Simulation summary

Within PET-OMat-S (machine-learned potential), Cr4Mo3WN8 (space group P-3m1) (remark: doubtful: the cell and its end members may not have kept one structure) is found to have an energy of mixing from CrMoN2 and CrWN2 in the P-3m1 structure of -1.209 meV/atom.